Calculations on ZrCuZnSn intermetallic [Pmmm] with DFT-r2SCAN yield an average net Bader charge per Zr atom of 1.34 e, an average net Bader charge per Cu atom of -0.49 e, an average net Bader charge per Zn atom of -0.31 e and an average net Bader charge per Sn atom of -0.53 e.

With r2SCAN+rVV10, we obtain for As2 Ba3 S8 [P21/c] an average net Bader charge per Ba atom of 1.54 e, an average net Bader charge per As atom of 1.18 e and an average net Bader charge per S atom of -0.87 e.

Calculations on C10H12F6FeN4O6S2 [P-1] with r2SCAN+rVV10 yield an average net Bader charge per F atom of -0.67 e.

With DFT-r2SCAN, we obtain for VMo2B2 [Cmmm] an average net Bader charge per V atom of 0.83 e, an average net Bader charge per Mo atom of 0.39 e and an average net Bader charge per B atom of -0.81 e.

With r2SCAN+U+rVV10, we obtain for sinkankasite (MnAl(HPO4)2(OH)·6H2O) an average net Bader charge per Mn atom of 1.63 e, an average net Bader charge per Al atom of 2.62 e, an average net Bader charge per H atom of 0.64 e, an average net Bader charge per P atom of 3.88 e and an average net Bader charge per O atom of -1.44 e.

With r2SCAN+rVV10, we obtain for C10H9Cl4N3Pt [P21/m] an average net Bader charge per Pt atom of 1.19 e, an average net Bader charge per C atom of 0.30 e, an average net Bader charge per N atom of -1.27 e, an average net Bader charge per H atom of 0.16 e and an average net Bader charge per Cl atom of -0.45 e.

With DFT-r2SCAN, we obtain for Ag1 Cu1 Hg1 S4 Si1 [I-4] an average net Bader charge per Ag atom of 0.43 e, an average net Bader charge per Cu atom of 0.56 e, an average net Bader charge per Hg atom of 0.62 e, an average net Bader charge per Si atom of 2.64 e and an average net Bader charge per S atom of -1.06 e.

Calculations on zinc aluminum molybdenum oxide (ZnAlMoO4) [Cmcm] with r2SCAN+U yield an average net Bader charge per Zn atom of 1.30 e, an average net Bader charge per Al atom of 2.55 e, an average net Bader charge per Mo atom of 1.99 e and an average net Bader charge per O atom of -1.46 e.

Calculations on Pt2 Rh1 Y2 Zn3 Zr1 [Amm2] with DFT-r2SCAN yield an average net Bader charge per Y atom of 1.73 e, an average net Bader charge per Zr atom of 1.72 e, an average net Bader charge per Rh atom of -1.32 e, an average net Bader charge per Pt atom of -1.88 e and an average net Bader charge per Zn atom of -0.03 e.

Calculations on C16H12Br2N4O2 [P-1] with r2SCAN+rVV10 yield an average net Bader charge per C atom of 0.25 e, an average net Bader charge per H atom of 0.18 e, an average net Bader charge per O atom of -1.23 e, an average net Bader charge per N atom of -0.89 e and an average net Bader charge per Br atom of -0.07 e.

Calculations on Eu3Mn2AmO8 [Amm2] with r2SCAN+U yield an average net Bader charge per Eu atom of 1.81 e, an average net Bader charge per Mn atom of 1.76 e, an average net Bader charge per Am atom of 1.95 e and an average net Bader charge per O atom of -1.36 e.

With r2SCAN+rVV10, we obtain for Ac1 Br1 S1 [P21/c] an average net Bader charge per Ac atom of 2.13 e, an average net Bader charge per S atom of -1.35 e and an average net Bader charge per Br atom of -0.77 e.